{"formula": "K2RuTaO6", "sg": "No. 225", "xc": "r2SCAN meta-GGA", "cell volume per atom [Å3/atom]": 12.2}
{"formula": "HfTiMoN", "sg": "No. 129", "xc": "r2SCAN meta-GGA", "modulus of rigidity (G) [GPa]": 107, "modulus of elasticity [GPa]": 277}
{"formula": "Hf3TiBi5", "sg": "No. 193", "xc": "r2SCAN+rVV10", "theoretical density [g/cc]": 12.47, "energy relative to competing phases [meV per atom]": 229, "cohesive energy of the solid [eV atom⁻¹]": 4.22, "density of states at the Fermi level [per eV per atom]": 0.71}
{"formula": "UCo2B2", "sg": "No. 139", "xc": "r2SCAN meta-GGA", "cell volume per atom [Å3/atom]": 11.5}